KNaTe (potassium sodium telluride) in Pnma, orthorhombic by r2SCAN+rVV10 => free path beyond which half of the heat is carried at 300 K by the Boltzmann equation in r2SCAN 20.7 nm, mean lattice thermal conductivity with one isotope of each element at 300 K by the Boltzmann equation in r2SCAN 1.37 W/(m K), share of the heat-carrying phonons' scattering that is by four-phonon collisions at 300 K by the Boltzmann equation in r2SCAN 10 %, lattice thermal conductivity in its best direction at 300 K by the Boltzmann equation in r2SCAN 1.56 W/(m K)
Sn3Se2S4 in C2/m, monoclinic by r2SCAN+rVV10 => free path beyond which half of the heat is carried at 300 K by the Boltzmann equation in r2SCAN 64.7 nm, mean lattice thermal conductivity with one isotope of each element at 300 K by the Boltzmann equation in r2SCAN 8.03 W/(m K), share of the heat-carrying phonons' scattering that is by four-phonon collisions at 300 K by the Boltzmann equation in r2SCAN 5 %, lattice thermal conductivity in r2SCAN with dispersion forces at 300 K in the best direction 11.1 W/(m K)